Simulation summary

W2CoNiAl4 (P4/mmm) by DFT-LDA => computed energy gap 0.0 eV